Computed values

bare Cu(111), surface Cu atom (bonded to 9 Cu, and to Hf of the adsorbate; 0.1 Å below the adsorbate-free surface's top heavy atom; one of 2 alike) beside intact adsorbed Hf(OMe)4, coverage 1.14 per nm²; r2SCAN on r2SCAN+rVV10 geometries; Cu Bader charge (ground state) -0.10 e; Bader charge of Cu with the core hole (hole charge included) 0.36 e; difference between the highest and lowest initial-state Cu 2p3/2 shifts of like atoms 0.30 eV
TaB2 (tantalum diboride) (space group P6/mmm, #191), Cu_{Ta} defect; r²SCAN; Bader charge on Cu 0.45 e; Cu magnetic moment 0.0 μ_B; V_rel -0.4 Å³; minimum Cu-B distance 2.15 Å; minimum Cu-Ta distance 2.63 Å
SiC (space group P63mc), interstitial Cu at the single Shockley stacking fault (4,2) on (0001), 6H polytype, Zhdanov numbers counted towards the Si face, charge +1; r²SCAN; Bader partial charge of copper at the most energetically favourable position within or adjacent to the fault 0.32 e; NN distance d_NN of Cu (minimum-energy site at or next to the fault) 1.962 Å; Bader charge on Cu in the bulk-like region far from the fault 0.32 e; distance between Cu and its closest neighboring atom, far from the fault 1.963 Å
single Cu atom on freestanding monolayer 1H-WSe2 with one W and its six coordinating Se atoms removed, adatom at its binding site; r2SCAN+rVV10; Bader charge of Cu -0.10 e; Hirshfeld-partitioned spin magnetization on Cu 0.12 μ_B; total magnetisation 1 μ_B; minimum Cu–W distance 2.65 Å
BN (boron nitride) (space group F-43m, #216), copper interstitial at a coherent twin boundary (CTB) lying on (111), ortho-twin, in the +1 charge state; r²SCAN; Q_Bader(Cu), lowest-energy fault site 0.55 e; nearest-neighbour distance of Cu at the lowest-energy site in the fault 1.741 Å; Bader charge on Cu in the bulk-like region far from the fault 0.56 e; distance between Cu and its closest neighboring atom, far from the fault 1.757 Å
Cu adatom on free-standing single-layer 1H-MoS2 containing three empty S columns about one ring, adatom at its binding site; r2SCAN+rVV10; Bader charge of Cu -0.01 e; Hirshfeld-partitioned spin magnetization on Cu 0.05 μ_B; total magnetisation 1 μ_B; minimum Cu–Mo distance 2.53 Å
copper in place of an titanium atom in amorphous Ru50Ti50, average over sites; r²SCAN (remark: a learned potential made the glass); Bader charge of Cu -0.34 e; volume assigned to copper by Bader partitioning of the charge density 13.3 Å³; atomic magnetic moment of Cu 0.0 μ_B; distance from Cu to its nearest neighbor 2.48 Å
ZnSe (zinc monoselenide) (space group F-43m, #216), interstitial copper at an intrinsic stacking fault on the (111) plane, charge state +1; r²SCAN; Q_Bader(Cu), lowest-energy fault site 0.33 e; nearest-neighbour distance of Cu at the lowest-energy site in the fault 2.383 Å; Bader charge on Cu in the bulk-like region far from the fault 0.39 e; distance between Cu and its closest neighboring atom, far from the fault 2.481 Å
Cu adatom on free-standing 1L 1H-MoSe2 with one V_Mo point defect, adatom at its binding site; r2SCAN+rVV10; Bader charge of Cu 0.49 e; minimum Cu–Se distance 2.40 Å; minimum Cu–Mo distance 2.96 Å
an extra Cu atom in amorphous TeO2, charge +1, mean over cells' lowest sites; r²SCAN (remark: a learned potential made the glass); Bader charge of Cu 0.75 e; total magnetisation 0 μ_B
Cu atom dissolved interstitially in amorphous Ga2O3, for q = +1, averaged over cells with only the lowest-energy site of each counted; r²SCAN (remark: a learned potential made the glass); Bader charge of Cu 0.68 e; total magnetisation 0 μ_B
VN (vanadium(III) nitride) (space group P-6m2, #187), Cu_{i} defect; r²SCAN; Bader charge on Cu 0.05 e; Cu magnetic moment 0.0 μ_B; V_rel 15.4 Å³; minimum Cu-N distance 1.77 Å; minimum Cu-V distance 2.21 Å
CdS (space group P63mc), Cu on Cd's site at the I2 stacking fault on (0001), charge -1; r²SCAN; copper Bader net charge at the nearest site to the fault plane 0.55 e; d_NN(Cu), site closest to fault plane 2.335 Å; Bader charge on Cu in the bulk-like region far from the fault 0.55 e; distance between Cu and its closest neighboring atom, far from the fault 2.331 Å
one Cu atom on free-standing graphene with a divacancy whose 4 rim atoms each carry one H, where it lands; r2SCAN+rVV10; Bader charge of Cu 0.18 e; Hirshfeld-partitioned spin magnetization on Cu 0.54 μ_B; total magnetisation 1 μ_B; minimum Cu–C distance 1.97 Å
interstitial Cu atom in fluorinated silicate glass (SiOF) containing 7% F, for q = 0, averaged over cells with only the lowest-energy site of each counted; r²SCAN (remark: the glass is a bond-switching model); Bader charge of Cu 0.11 e; total magnetisation 1 μ_B
NbC (columbium carbide) (space group Fm-3m, #225), vacancy-mediated migration of copper, C-site substitutional–vacancy pair, vacancy also on the C site; r²SCAN; Bader atomic charge of copper in the transition-state configuration -0.73 e; μ(Cu) at the transition state 0.0 μ_B; transition-state relaxation volume 12.6 Å³; minimum Cu-C distance at the transition state 2.01 Å; minimum Cu-Nb distance at the transition state 2.40 Å